Simulation summary

compound & case & method & remark & result \\
\hline
aqueous cleavage of the Si-N bond of Si(NH2)2-NH in the ring Si(NH2)2NH(SiH2NH)2 (a cluster model of silicon nitride) by F⁻ & associative pathway, 3 additional explicit waters, etchant concentration 1 mol/L & ωB97M-V/SMD//B3LYP-D4 & this method missed its lab check; the change with temperature is unreliable; ωB97M-V's Si-N barriers are far below those from measured etch rates & largest free energy barrier at 80 °C measured from the reactants or any preceding minimum 91.2 kJ/mol; per-bond log10 TST rate (rate in s⁻¹) for 1 M etchant at T = 80 °C -0.6 \\
reaction cyclo[CH2CH2CHCHCH]* → CpH* + H* on Ni-terminated δ-Ni2Si(100) (axes b < a < c) & - & rev-vdW-DF2 & not checked against measurements & reaction energy at infinite separation of the adsorbed species -0.32 eV \\
amorphous SiO2 surface at a coverage of 4.1 OH per nm² & surface Si atom (bonded to 3 O, and to C of the adsorbate; 0.9 Å below the adsorbate-free surface's top heavy atom) beside reacted AlMe3 (split into C2H6Al (on O) and CH3 (on Si)), adsorbed at a surface density of 0.69 × 10¹⁴ per cm² & r2SCAN+rVV10 & one small patch, and a learned potential made the glass; the surface is metastable, as it has a lower form; other products may be lower & smallest bond length d(Si–O) 1.61 Å; maximum Si–O bond length 1.71 Å; surface–adsorbate Si–C bond length 1.82 Å \\
gas-phase reaction WCl5 + Si(NH2)4 → W(NHSi(NH2)3)Cl4 + HCl & second reactant: a molecular model of an amino group; surface modeled: silicon nitride & ωB97M-V//ωB97X-D3(BJ) (ωB97X-V for some structures) & not checked against measurements; another of the model's groups binds in the highest saddle, which may lie too low; a far lower saddle may exist; strong spin-orbit coupling is left out & transition-state enthalpy at 298 K (relative to the separated reactants, doublet path, step 1 of 2) -22.6 kJ/mol \\
breakdown of Mo(CH2CHCH2)(CO) already adsorbed on molybdenum (111) into Mo(CO)* and CH2CHCH2* & - & harmonic transition-state theory on rev-vdW-DF2 & this method missed its lab check on barriers; the saddle has no imaginary mode on a rigid slab; DFT didn't follow the whole path & log10(kf/s⁻¹) at 200 °C 6.5; log10(kf/s⁻¹) at 300 °C 7.7; log10(kf/s⁻¹) at 400 °C 8.5; lg(k_rev/s⁻¹) at 300 °C, site-normalised, unit coverages 10.5 \\
Si-O scission by HF with H3PO4 (aqueous, SiO2 modeled as the cluster SiF3-OSiH3) & 1 M pre-complexed etchant, +3 explicit H2O, associative route & r2SCAN-D4/SMD//B3LYP-D4 & this method missed its lab check; in ωB97M-V/SMD it lies below a neighboring minimum, so is no barrier from that side & Gibbs free energy of TS3 (2 H transfers) relative to the separated reactants at 25 °C -1.2 kJ/mol \\
a-InGaZnO4 at a low density of 4.75 g/cm³ & O atom (bonded to 3 In; 3.45 Å from the defect) at an O vacancy holding one H (charge -1; as H on metal; the missing O was bonded to 2 In, 1 Ga and 1 Zn; nearest metals Ga at 1.7 Å, Zn at 2.6 Å, In at 2.6 Å, In at 3.0 Å and Zn at 3.4 Å) & LAK on r2SCAN geometries & such values missed their lab check; a learned potential made the glass; it may ionize in a larger cell; metals trap two of the electrons, and in HSE06 such forms are almost never as stable as charge +1; includes a lasting rearrangement of the glass & NQCC C_Q for ¹⁷O 4.79 MHz \\
beta-gallium oxide & Pt interstitial defect, lowest-energy structure on the migration pathway & PBEsol & not checked against measurements & lowest eigenvalue of the elastic dipole tensor in charge state 0 (positive for lattice expansion) 14.7 eV; median of the three elastic dipole tensor eigenvalues for the defect with charge 0 (positive when the crystal tends to expand) 19.9 eV; elastic dipole tensor, max. principal value (q = 0, > 0 for expansion) 25.9 eV \\